First-principles data

1. triclinic AlGa10SbP12 (P1): revPBE (remark: doubtful: it includes the strain energy of another functional's geometry) mixing enthalpy with respect to Cm Ga5AlP6 and Cm Ga5SbP6 12.90 meV per atom